r2SCAN+rVV10 predicts that rhombohedral Au3 Bi2 Cs3 (No. 166) has an occupation n_6p per Bi atom of 4.1 and a Bi 6p-band center vs. VBM (occupied states) of -1.59 eV.
r²SCAN gives tetragonal Nb4 Ru5 Zr1 (No. 123) an occupation n_4d per Zr atom of 2.9, a normalized first moment of the occupied Zr 4d projected density of states about EF of -3.26 eV, an occupation n_4d per Nb atom of 4.0, a normalized first moment of the occupied Nb 4d projected density of states about EF of -3.41 eV, an occupation n_4d per Ru atom of 7.3 and a normalized first moment of the occupied Ru 4d projected density of states about EF of -3.39 eV.
r²SCAN predicts that tetragonal Ca2 In1 N1 Sn1 (No. 123) has an occupation n_5s per In atom of 1.2, a normalized first moment of the occupied In 5s projected density of states about EF of -5.37 eV, an occupation n_5p per In atom of 1.6, a normalized first moment of the occupied In 5p projected density of states about EF of -2.97 eV, an occupation n_5s per Sn atom of 1.6 and a normalized first moment of the occupied Sn 5s projected density of states about EF of -6.83 eV.
r²SCAN predicts that hexagonal Ca1 Pd2 Zn9 (No. 191) has an occupation n_4d per Pd atom of 9.6, a normalized first moment of the occupied Pd 4d projected density of states about EF of -3.47 eV, an occupation n_3d per Zn atom of 10 and a normalized first moment of the occupied Zn 3d projected density of states about EF of -7.44 eV.